crystal & case & functional & remark & result \\
\hline
cyclic adsorbate cyclo[BBB] on a Rh(111) slab & - & optB88-vdW//rev-vdW-DF2 & the same calculation in rev-vdW-DF2 missed its lab check; some starts fell apart, so it may be short-lived & E_f (vs. BH3(g), H2(g)) -2.45 eV \\
one added water molecule (whole or as two hydroxyls) in amorphous InGaZnO4 & at a site beside a void where it rests at charge 0 as two hydroxyls, with O bonded to Zn at 2.03 Å, Zn at 2.20 Å, In at 2.29 Å, and O bonded to In at 2.18 Å, In at 2.19 Å, Fermi level at the conduction band minimum, against water vapour & r²SCAN & a learned potential made the glass; not checked against measurements, and a related check on crystals missed; without dispersion; one site in one model & formation energy at charge 0 -1.47 eV \\
SiBr_ads on molybdenum (110) & - & r2SCAN+rVV10//rev-vdW-DF2 & the same calculation in rev-vdW-DF2 missed its lab check & reaction energy to form it from the gases SiH4, HBr and H2 -2.65 eV \\
RuH2/RuSi(110) (CsCl-type, Ru/Si-terminated) & - & optB88-vdW//rev-vdW-DF2 & the same calculation in rev-vdW-DF2 missed its lab check & formation energy referenced to solid ruthenium and H2 gas 0.76 eV \\